Calculated properties

r2SCAN+rVV10 predicts that PtAlCrSe4 in C2/m (remark: the magnetic order is undecided) has a net magnetic moment μ of 0.04 μ_B/atom.